DFT results

HSE06 run on rhombohedral Cs2KInCl6 (No. 148) finished: ΔEf = -1.83 eV/atom